DFT results

TiB12 in Fm-3m, (110) surface by r2SCAN+rVV10 (remark: perhaps lowered by a distortion) => surface energy 2.98 J m⁻²
BaTl₈(1 1 1̄) surface in I4/mmm, #139 by r2SCAN+rVV10 => surface energy 0.53 J m⁻²
Ag₂MgSiSe₃S(0 1 0) surface in Cm, #8 by DFT (r2SCAN) => surface energy 0.45 J m⁻²
Ag₂SnTe₂S(0 1 0) surface in Cc, #9 by DFT (r2SCAN) => surface energy 0.33 J m⁻²